DFT results

According to r2SCAN, the Ir₂ThSi₂ (101) surface (space group P4/nmm) has a WF of 3.55 eV.